First-principles data

amorphous In-Ga-O with In:Ga = 1:5, O atom (bonded to 1 In and 2 Ga; 3.54 Å from the defect) at interstitial H (charge +1; as a hydroxyl; nearest metals Ga at 2.4 Å, Ga at 2.6 Å, Ga at 2.9 Å, Ga at 2.9 Å and In at 3.1 Å); HSE06 on r²SCAN geometries (remark: such values missed their lab check; a learned potential made the glass; includes a lasting rearrangement of the glass); C_Q(¹⁷O): 2.39 MHz
Wulff shape of zinc blende (F-43m) GaN, with water at a chemical potential of -1.5 eV from a free molecule's energy at 0 K, built from the faces (110); r²SCAN+rVV10 (remark: not checked against measurements); proportion of the surface exposed as (110) faces: 100 %
α-cristobalite SiO2(101) with 4.9 single silanols per nm², etch step (*O)3Si(SH) + H2O(g) → (*O)2Si(OH)(SH) + *OH (H2O breaking the Si-O back bond), 1.63 nm² cell; r²SCAN+rVV10 (remark: this method missed its lab check on barriers); ΔE‡ relative to the adsorbed reactants: 1.94 eV
lone Cu adatom on biaxially stretched graphene (1.5% tensile strain); transition-state theory on rev-vdW-DF2 with r²SCAN+rVV10's prefactor (remark: the same calculation in r2SCAN+rVV10 missed its lab check on barriers; only a scale, as the barrier is under 3 kT); hopping rate per path in the easiest direction at 25 °C: 9e+11 s⁻¹; hopping rate per path in the easiest direction at 100 °C: 9.4e+11 s⁻¹; hopping rate per path in the easiest direction at 250 °C: 9.8e+11 s⁻¹; hopping rate per path in the easiest direction at 400 °C: 1e+12 s⁻¹
bixbyite yttrium oxide, Oᵢ-Oᵢ complex, charge +1, spin 1/2, about C1 symmetry, nucleus: O with 1 O at 1.46 Å and 3 Y at 2.22 to 2.37 Å, part of the defect, 3.72 Å from the atom with the most spin; PBEsol on HSE06 geometries; isotropic hyperfine parameter a for ¹⁷O: 0.00 MHz; A_dip(¹⁷O) (A∥ = A_iso + 2A_dip): -0.95 MHz; ¹⁷O quadrupolar coupling constant CQ: -17.8 MHz; net spin within the atom's Voronoi cell: 0.005 electrons
the reaction CoCl2* → CoCl* + Cl* on Co/Si-terminated CoSi(100) precovered with 20.5 Co per nm², 1.17 nm² cell; harmonic transition-state theory on RPBE//rev-vdW-DF2 (remark: it may split as it lands); log10(kf/s⁻¹) at 200 °C: 12.2; log10(kf/s⁻¹) at 300 °C: 12.2; log10(kf/s⁻¹) at 400 °C: 12.3
bare Mo(110) surface, band of the C-H stretch of CH bonded to two C and Mo (the lower in wavenumber of 2 such; one mode per cell) at the reacting site after the step aniline → NHPh* + H* (aniline dissociates at a bond to H), lateral cell size 1.1 nm²; DFT (PBEsol) (remark: such values missed their lab check in r2SCAN+rVV10; the product may have lower forms); ω_harm: 2926 cm^-1
freestanding (110)-oriented rutile GeO₂ (P42/mnm) film 6 cation layers thick, 2x1 cell, bare film, Hf-doped at 1 Ge sites, cell area 36 Å², dopants in the central layers; LDA on r²SCAN+rVV10 geometries (remark: not checked against measurements); solution energy (taking up monoclinic HfO2 and giving off rutile GeO2): 1.464 eV per Hf; magnitude of the change in the vacuum-level step ΔE_vac due to doping: 0.03 eV
amorphous Ga-Zn-O with Ga:Zn = 2:1, O atom (bonded to 2 Ga and 1 Zn; 3.60 Å from the defect) at interstitial H (charge +1; as a hydroxyl; nearest metals Ga at 2.5 Å, Zn at 2.6 Å, Ga at 3.2 Å, Zn at 3.3 Å and Ga at 3.3 Å); HSE06 on r²SCAN geometries (remark: such values missed their lab check; a learned potential made the glass; includes a lasting rearrangement of the glass); C_Q(¹⁷O): 5.71 MHz
non-crystalline In–Ga–Zn oxide with [In]:[Ga]:[Zn] = 2:3:1, Zn atom (bonded to 4 O; 3.27 Å from the defect) at an O vacancy (charge 0; the missing O was bonded to 3 In; nearest metals In at 1.4 Å, In at 2.1 Å, In at 2.2 Å, Ga at 3.1 Å and Zn at 3.3 Å); r2SCAN meta-GGA (remark: not checked against measurements; a learned potential made the glass; with the core hole its sign may differ); initial-state Zn 1s core-level binding energy shift relative to the Zn average in the defect-free film: 0.22 eV; Zn 1s binding energy shift without final-state effects, relative to the same atom in the absence of the defect: 0.01 eV
unmodified MgO (100) surface, ordered monolayer of the sulfonic acid C12H26O3S (R-SO3H → RSO3* + H*, R = dodecyl, H* on a surface anion), grafting density 3.25 molecules/nm², 2 per simulation cell; optB88-vdW on rev-vdW-DF2 geometries (remark: this kind of calculation missed its lab check; such changes were mostly too negative); ΔΦ (vacuum level shift, no band bending): 1.33 eV
the gas-phase silylation Pt(acac)2 + SiHCl3 → Pt(SiCl3)(acac) + Hacac, Hacac: acetylacetone (enol), acac: acetylacetonate; PW6B95-D3(BJ)//ωB97X-D3(BJ) (remark: not checked against measurements; an atom bridges the metal and another atom in the product); ΔH_rxn at 298 K: 35.7 kJ/mol
non-crystalline In–Ga–Zn oxide with [In]:[Ga]:[Zn] = 2:1:1, O atom (bonded to 1 In, 1 Ga and 1 Zn; 2.76 Å from the defect) at interstitial H (charge -1; as H on metal; nearest metals Ga at 1.6 Å, In at 2.6 Å, Ga at 2.7 Å, Zn at 2.7 Å and Ga at 2.8 Å); HSE06 on r²SCAN geometries (remark: such values missed their lab check; a learned potential made the glass; usually not the lowest form at this charge); C_Q(¹⁷O): 5.41 MHz
grain boundary diffusion of Cl in bcc W along the Σ3(112)[11̄0] symmetric tilt boundary; r2SCAN meta-GGA (remark: this method missed its lab check; may depend on the cell's width; metastable, as the host can rebuild around the defect); activation energy difference relative to bulk diffusion, along the easiest direction: -0.64 eV; Qgb,min − Q_bulk + E_seg: -1.51 eV
COOH* on hfac-precovered Rh(211) (1.7 hfac/nm²), 1.78 nm² cell, hfac: hexafluoroacetylacetonate; rev-vdW-DF2 (remark: the layer has a lower arrangement that the search missed; the search may have missed a lower arrangement of the layer); closest O(ads)–Rh(surf) contact: 2.12 Å; closest C(ads)–Rh(surf) contact: 1.97 Å; r_max(O–C), adsorbate-internal bonds: 1.32 Å; O–H bond distance in the adsorbate: 0.99 Å
beta-Si₃N₄ (0001) (clean surface), C atom (bonded to H and C, and to Si of the surface) of intact adsorbed dicobalt hexacarbonyl tert-butylacetylene, coverage 0.67 × 10¹⁴ cm⁻²; r²SCAN+rVV10 (remark: the surface is metastable, as it has a lower form; partly dissociated, with a bond stretched by over 18%; at best metastable, as a reacted form is lower; a bond of the surface opens); bond distance R(C–H): 1.09 Å; C-C bond distance: 1.35 Å; C–Si bond length to the surface: 1.80 Å; vertical position with respect to the top non-H surface atom prior to adsorption: 1.4 Å